Ge(110), with one H on each top Ge atom, after replacing 4.4 H per nm² by Br, 1.36 nm² cell
functional: HSE06//r2SCAN+rVV10
remark: r2SCAN+rVV10 missed its lab check on level shifts
vacuum-referenced VBM of the slab's upper half: -5.66 eV
LUMO level of the upper half of the slab relative to vacuum: -4.23 eV

interstitial H in amorphous In-Sn-Zn oxide (In:Sn:Zn = 3:1:2), 145-atom sample no. 5
functional: HSE06 (relaxed in HSE06) + transition-state theory with r2SCAN prefactors
remark: a learned potential made the glass; the activation energy is too high, to judge by measurements on In-Ga-Zn oxides
Ea of defect diffusion in charge state +1, 100–400 °C: 1.10 eV
log10 of the diffusion pre-exponential factor D0 in cm²/s, charge state +1, 100 to 400 °C: -2.8

Fe_5 on clean MgO(100), lowest-lying isomer found, unreacted with the support
functional: rev-vdW-DF2
remark: the same calculation in r2SCAN+rVV10 missed its lab check; a larger cell may hold a lower, longer shape
detachment energy of one atom to an isolated adatom: 2.20 eV

4H-carborundum, interstitial Ru, spin-polarized, total moment 1 μB at charge state -1 and 0 μB at charge state -2
functional: DFT (r2SCAN)
remark: this method missed its lab check
(−2/−1) thermodynamic transition level above the valence band edge: 2.09 eV
(−2/−1) thermodynamic transition level below the conduction band edge: 0.52 eV